According to HSE06, interstitial W in monoclinic HfO2 (P21/c) (charge +3, spin 1/2, about C1 symmetry, nucleus: Hf with 7 O at 2.07 to 2.21 Å, 2.85 Å from the atom with the most spin) (remark: hardly checked against measurements for such a metal; the isotropic part lacks core polarization) has a principal ¹⁷⁷Hf hyperfine value (smallest in size) of -3.92 MHz, a principal ¹⁷⁷Hf hyperfine value (middle in size) of -7.07 MHz and a principal ¹⁷⁷Hf hyperfine value (largest in size) of 7.14 MHz.